| Formula | Case | Theory | Remark | Decadic logarithm of the reactive sticking coefficient at 300 °C in the absence of blocking by the layer |
|---|---|---|---|---|
| reaction Mo(C6H6)2* → Mo(cyclo[CCHCHCHCHCH])(C6H6)* + H* on Mo(110) precovered with 4.6 NH per nm² | surface cell area 1.75 nm² | harmonic transition-state theory on rev-vdW-DF2 | this method missed its lab check on clean surfaces' barriers; any barrier to entering the layer is left out; may be too fast, as any rise to the separated fragments isn't counted | 0.0 |